Calculated properties

A surface Zn atom (bonded to 3 O, and to N of the adsorbate; 0.1 Å above the adsorbate-free surface's top heavy atom) beside the adsorbed product of the step SiMe3(NMe2) → SiMe3* + NMe2* on pristine (10$\bar{1}$0)-oriented slab of wurtzite-phase ZnO (adsorbed at an areal density of 0.75/nm²) was studied in HSE06 ΔSCF on r2SCAN+rVV10 geometries (remark: its lab check passed, but had no case like this; its calibration, in a metal, may not carry over; the product may have lower forms), where its Zn 2p3/2 XPS peak position on a binding-energy scale zeroed at the adsorbate-free surface's vacuum level and calibrated with one measured line equals 1026.06 eV.
acidic Ga–N hydrolysis (cluster: Ga(OH)$_2$(H$_2$O)-NH$_2$, model for: GaN, etchant: aq. H$_3$O⁺) (3 more waters included explicitly, 1 mol dm⁻³ etchant, proceeds by hydrolysis) was studied in r2SCAN-D4/SMD//B3LYP-D4 (remark: this method missed its lab check; the metal has fewer neighbors than in many solids, so may react far more easily than its film; the metal may hold too few waters; ωB97M-V's barriers on metals are below measured ones), where its Gibbs free energy of activation ΔG‡ at 25 °C for the greatest climb from the reactants or any previously reached minimum equals 40.6 kJ/mol and its lg(k/s⁻¹) per bond from Eyring theory at 25 °C and c(etchant) = 1 mol/L equals 5.7.
the gas-phase reaction Al(Me-amd)I2 → AlI2 + Me-amd (Me-amd: N,N'-dimethylacetamidinate) was studied in CCSD(T)//PBE0-D3(BJ) (remark: not checked against measurements; the program warned about an electronic state), where its heat of reaction, ΔH, at 298 K equals 521.4 kJ/mol.
Within HSE06//r2SCAN+rVV10, F-substituted hydroxylated α-Al$_2$O$_3$(0001), initially 15.3 bridging OH per nm², with 10.2 per nm² of them replaced by F (periodic surface cell, 1.37 nm² in area) is found to have a ΔE$_{vac}$ vs. the unmodified surface (referenced to the potential deep in the slab) of 2.66 eV.
Li2AuGe (F-43m) (r2SCAN structure) was studied in r2SCAN, where its mean Fermi velocity v$_F$ equals 10.5 ×10⁵ m/s.
A Cu$_\text{N}$ center in TaN (P$\bar{6}$m2) (chemical potentials bounded by the elemental phases or spontaneous vacancy formation, competing compounds not considered) was studied in r2SCAN (remark: not checked against measurements; may not be converged with the cell's size), where its dissolution energy of Cu from bulk Cu (Ta-rich) equals 6.39 eV and its dissolution energy of Cu from bulk Cu (N-rich) equals 9.05 eV.
Within PBE0-D3(BJ)//ωB97X-D3(BJ), TeOF → TeF + O (gas phase) (remark: not checked against measurements) is found to have a bond dissociation energy D_0 of 3.85 eV.
C on N's site in wurtzite AlN (P63mc) (in its lowest form at each charge) was studied in HSE06 (remark: it may have changed its form; not checked against measurements), where its ε(+1/0) − E$_{VBM}$ at -2% biaxial (001) strain equals 0.906 eV.
Within r2SCAN, Ru self-diffusion along the (10-11)[1-210] symmetric tilt grain boundary in hcp Ru (remark: this method missed its lab check) is found to have a Q ∥ [1$\bar{2}$10] (incl. any defect formation) of 3.47 eV and a Q ∥ [10$\bar{1}$$\bar{2}$] (incl. any defect formation) of 4.38 eV.
an unsupported (101) nanosheet comprising 7 cationic layers of orthorhombic Pca21-HfO$_2$ (polar axis ∥ c, adsorbate-free) was studied in r2SCAN on r2SCAN+rVV10 geometries (remark: not checked against measurements; includes the effect of the field from its faces' net charge; it may have no barrier to the lower form; only metastable), where its surface excess energy per unit area relative to the parent crystal, averaged over both sides equals 2.066 J/m² and its relative energy ΔE referenced to monoclinic P21/c bulk equals 732.2 meV per cation.
Within RPBE + Boltzmann transport, L10 PtZn (P4/mmm) (remark: the same calculation in r2SCAN missed its lab check) is found to have an electrical resistivity due to phonon scattering at 295 K, current along a of 4.19 μΩ cm, a ρ$_{ph}$ along the c axis at 295 K of 2.68 μΩ cm and a phonon-limited electrical resistivity at 295 K, averaged over directions of 3.53 μΩ cm.
Within optB88-vdW//rev-vdW-DF2, the reaction SiF2I* → SiF2* + I* on Co/Si-terminated CoSi(100) (remark: the same calculation in rev-vdW-DF2 missed its lab check; the top lies below the separated reactants or products) is found to have an activation barrier relative to the adsorbed reactant of 0.18 eV.
Within B2GP-PLYP-D3(BJ)//ωB97X-D3(BJ), the ionizing collision of an electron with a free CrBr$_2$ molecule producing CrBr + Br⁺ + 2e (remark: not checked against measurements) is found to have a thermodynamic threshold (T = 0 K) of 14.78 eV.
Within harmonic transition-state theory on optB88-vdW//rev-vdW-DF2, SiH$_3$F_ads → SiH$_2$F_ads + H_ads on silicon-terminated TiSi$_2$(111) with the C54 structure (remark: the same calculation in rev-vdW-DF2 missed its lab check on barriers; DFT didn't follow the whole path; the saddle is mainly another motion than the bond's breaking) is found to have a base-10 logarithm of the forward reaction rate constant in s⁻¹ at 200 °C of 10.5, a base-10 logarithm of the forward reaction rate constant in s⁻¹ at 300 °C of 10.9, a base-10 logarithm of the forward reaction rate constant in s⁻¹ at 400 °C of 11.2, a log10 of the reverse rate coefficient in s⁻¹ per surface site at 300 °C, for unit coverages of the reacting species of 9.4 and a log10 of the reactive uptake coefficient per gas-surface collision at T = 300 °C of -1.6.
Within r2SCAN+rVV10, the fluorinated (111) face of MgO with 13.1 bridging fluorine atoms per square nanometer, after exchange of 1.1 oxygen atoms per square nanometer for 2 F each (periodic surface cell, 0.92 nm² in area) (remark: a rebuilt layer, which a real surface needn't reach) is found to have a mean QTAIM charge of added fluorine bonded to 5 neighbouring Mg, with at least one such neighbour more than 0.6 Å above it of -0.94 e and a mean length of the bonds from added F to its Mg neighbours (5 bonded, one or more over 0.6 Å higher than the F) of 2.153 Å.
The C$_\text{i}$–H$_\text{i}$ pair in 4H-SiC (4H, q = -1, C1 defect symmetry) was studied in PBEsol at r2SCAN's lattice (remark: further local modes may be missing), where its carbon–hydrogen bond distance in the defect center equals 1.108 Å.